Computed values

At the PBEsol level, ordered SrCo3Al1.5Ga0.5 in P-6m2, #187 shows an alloy formation enthalpy from the P6/mmm parent compounds SrCo3Ga2 and SrCo3Al2 of 0.437 meV/atom, a Poisson's ratio (Voigt–Reuss–Hill average) of 0.272, a polycrystalline longitudinal sound velocity of 5.590 km s⁻¹, a polycrystalline transverse sound velocity of 3.128 km s⁻¹ and an elastic Debye temperature θ_D of 418.3 K.